First-principles data

Calculations on zircon-type LuVO4 in I41/amd (+0.5% uniaxial strain along [110]) with DFT (PBEsol) yield a theoretical band gap of 2.9 eV. In experiments on unstrained LuVO4 (I41/amd), the band gap is 3.8 eV (single crystal).